First-principles data

Compound & Symmetry & System & Method & Remark & Static dielectric constant & experiment \\
\hline
AlAuHf & #216 & - & DFT (PBEsol) & doubtful & 24.3 & - \\
TiAg$_3$F$_7$ & #160 & +2% [11$\bar{2}$0] uniaxial strain & DFT (r2SCAN) & - & 9.4 & - \\
ordered RbNaSe$_{0.5}$Te$_{0.5}$ & #99 & - & DFT (PBEsol) & - & 8.8 & - \\
ordered Cs$_{0.5}$Rb$_{0.5}$BrF & #107 & under 3 GPa & DFT (PBEsol) & - & 7.6 & - \\
VLi$_2$NaS$_2$Se$_2$ & #35 & - & r2SCAN+D3(BJ)-ATM & - & 4.2 & - \\
Cd$_2$SrRb$_2$S$_4$ & #12 & (001) plane strained biaxially by +2% & DFT (PBEsol) & - & 11.5 & - \\
LaZrNbO6 & P312 & - & DFT (PBEsol) & - & 30.5 & - \\
SnMg$_2$Se$_4$ & #121 & fixed Mg$_2$GeSe$_4$ cell & DFT (r2SCAN) & - & 7.7 & - \\
NaHS & #87 & - & DFT (PBEsol) & - & 10.4 & - \\
ordered Sr$_{0.2}$Ca$_{0.8}$O & #12 & (001) plane strained biaxially by +1.6% & DFT (PBEsol) & - & 19.3 & - \\
AuBiF4 & I41/amd & - & r2SCAN+D4 & - & 39.2 & - \\
Na$_3$PSe$_3$S & #160 & - & DFT (PBEsol) & doubtful & 11.0 & - \\
Mg$_3$RbCs$_2$H$_9$ & #166 & - & DFT (r2SCAN) & - & 7.9 & - \\
MgCs$_2$Cl$_4$ & #139 & - & DFT (r2SCAN) & - & 6.5 & - \\
ZnSe & #156 & (0001) plane strained biaxially by +1% & DFT (r2SCAN) & - & 9.6 & unstrained ZnSe (F-43m): static permittivity 9.25 (300 K) \\
Na$_4$H$_2$O$_2$BrCl & #6 & - & DFT (r2SCAN) & - & 6.5 & - \\
rock-salt ZnO & - & -1.5% [111] uniaxial strain & DFT (r2SCAN) & - & 23.5 & unstrained ZnO (P63mc): static permittivity 9 (300 K, bulk material) \\
MoLa$_6$O$_{12}$ & #148 & under 4 GPa & DFT (r2SCAN) & - & 25.9 & - \\
Cs3RbPd2Te4 & C2 & at 4 GPa & DFT (r2SCAN) & doubtful & 8.8 & - \\
ScAg$_2$F$_5$ & #71 & under 6 GPa & r2SCAN+D3(BJ)-ATM & - & 8.2 & - \\
InHgRbF$_6$ & #149 & - & DFT (PBEsol) & - & 6.4 & - \\
monoclinic BiBa$_2$SbO$_6$ & - & +3% [100] uniaxial strain & DFT (r2SCAN) & - & 35.6 & - \\
PbRhHfLi & #216 & - & BLYP & doubtful & 37.0 & - \\
Sr4Mg2Sb3As & Cm & - & DFT (PBEsol) & doubtful & 16.1 & - \\
NbBaSbO$_6$ & #8 & - & r2SCAN+D3(BJ) & - & 12.8 & - \\
KBrF & #139 & - & DFT (PBEsol) & - & 8.5 & - \\
ordered In$_{0.4}$Al$_{0.6}$As & #160 & - & DFT (PBEsol) & doubtful & 13.7 & - \\
SnIn$_2$CaO$_6$ & #146 & - & DFT (PBEsol) & - & 12.2 & - \\
Al$_2$AgLiSe$_4$ & #121 & - & DFT (PBEsol) & - & 8.4 & - \\
Pb$_2$SrTe$_3$ & #164 & - & DFT (PBEsol) & doubtful & 45.3 & - \\
ZnBi2SnO6 & R3 & - & r2SCAN+D3(BJ)-ATM & - & 34.6 & - \\
BiInS3 & P21/m & - & DFT (PBEsol) & - & 33.0 & - \\